Computed values

PdPt$_{2}$NiGe$_{2}$ [P3m1, trigonal] / BEEF-vdW / electronic density of states near the Fermi level (within about 0.4 eV) 0.354 states/eV per atom
ordered NbAl$_{0.5}$Ga$_{0.5}$ [I$\bar{4}$m2, tetragonal], (1+1) SL / GAM / electronic density of states near the Fermi level (within about 0.4 eV) 0.359 states/eV per atom
Ti$_{4}$InPb [Amm2, orthorhombic], (1+1) SL / DFT (r2SCAN) / electronic density of states near the Fermi level (within about 0.4 eV) 1.003 states/eV per atom
HfTiZr2Ta4Ge4 [P4mm], 1 + 1 superlattice / DFT (LDA) / electronic density of states near the Fermi level (within about 0.4 eV) 0.551 states/eV per atom
ordered TaZrInAl$_{0.5}$Ga$_{0.5}$ [P4mm, tetragonal], (1+1) SL / DFT (LDA) / electronic density of states near the Fermi level (within about 0.4 eV) 0.525 states/eV per atom
CrIrCo [P2$_{1}$/m, monoclinic] / DFT (r2SCAN) / electronic density of states near the Fermi level (within about 0.4 eV) 0.967 states/eV per atom
Ni6SiGe [Fm-3m], 1 + 1 superlattice / DFT (r2SCAN) / electronic density of states near the Fermi level (within about 0.4 eV) 0.627 states/eV per atom
BaPt2CuAgAu [Cccm], 1 + 1 superlattice / DFT (r2SCAN) / electronic density of states near the Fermi level (within about 0.4 eV) 0.355 states/eV per atom
ordered Zr$_{0.5}$Ti$_{0.5}$Ir$_{2}$Cu [P4/mmm, tetragonal], (1+1) SL / DFT (LDA) (remark: doubtful: the average over energy may be far from the value at the Fermi level itself, and can even change the other way) / electronic density of states near the Fermi level (within about 0.4 eV) 0.722 states/eV per atom
Cr$_{2}$CN [C2/m, monoclinic], (2+2) SL / DFT (r2SCAN) / electronic density of states near the Fermi level (within about 0.4 eV) 0.525 states/eV per atom
Cu$_{3}$Li [Pm$\bar{3}$m, cubic] / DFT (LDA) / electronic density of states near the Fermi level (within about 0.4 eV) 0.299 states/eV per atom
ordered TaMo$_{1.5}$W$_{1.5}$ [Pmmm, orthorhombic], (1+1) SL / OFR2 / electronic density of states near the Fermi level (within about 0.4 eV) 0.439 states/eV per atom
Mn$_{2}$CoSn [F$\bar{4}$3m, cubic] / DFT-PBEsol (remark: doubtful) / electronic density of states near the Fermi level (within about 0.4 eV) 0.982 states/eV per atom / spin polarization near the Fermi level 51.77 % / max. atomic spin moment m$_{s}$ 2.970 μ_B
Sc$_{2}$SbS [R$\bar{3}$m, rhombohedral] / DFT (r2SCAN) / electronic density of states near the Fermi level (within about 0.4 eV) 0.441 states/eV per atom
Fe$_{3}$Co$_{4}$Cu [P4/mmm, tetragonal] / MS-B86bl / electronic density of states near the Fermi level (within about 0.4 eV) 0.562 states/eV per atom / spin polarization near the Fermi level -42.28 % / max. atomic spin moment m$_{s}$ 2.797 μ_B
Sc$_{6}$In$_{2}$CN [P4/mmm, tetragonal], (1+1) SL / SCAN / electronic density of states near the Fermi level (within about 0.4 eV) 0.364 states/eV per atom
Ta4ReWMnCr [Pmm2], 3 + 3 superlattice / hybrid DFT (HSE06) / electronic density of states near the Fermi level (within about 0.4 eV) 0.470 states/eV per atom
VAgAu [Cm], 1 + 1 superlattice / MS-B86bl / electronic density of states near the Fermi level (within about 0.4 eV) 0.600 states/eV per atom
ordered HfSnSSe$_{2.5}$Te$_{0.5}$ [P3m1, trigonal], (2+2) SL / r2SCAN+D3(BJ) / electronic density of states near the Fermi level (within about 0.4 eV) 0.119 states/eV per atom
CaLaSe$_{2}$ [P4/mmm, tetragonal] / vdW-DF-cx / electronic density of states near the Fermi level (within about 0.4 eV) 0.349 states/eV per atom
MoNi$_{3}$ [Pm$\bar{3}$m, cubic] / SCAN+rVV10 / electronic density of states near the Fermi level (within about 0.4 eV) 1.071 states/eV per atom / spin polarization near the Fermi level 54.11 % / max. atomic spin moment m$_{s}$ 1.084 μ_B
ScHf$_{2}$P [Cmcm, orthorhombic] / MS0 / electronic density of states near the Fermi level (within about 0.4 eV) 0.771 states/eV per atom
AgPtB [P$\bar{6}$m2, hexagonal], (2+2) SL / hybrid DFT (HSE06) / electronic density of states near the Fermi level (within about 0.4 eV) 0.211 states/eV per atom
Sr$_{2}$Au$_{3}$Al$_{4}$As [P$\bar{4}$m2, tetragonal] / DFT-PBEsol / electronic density of states near the Fermi level (within about 0.4 eV) 0.437 states/eV per atom / highest Γ-point phonon frequency of the simulation cell 302.5 cm⁻¹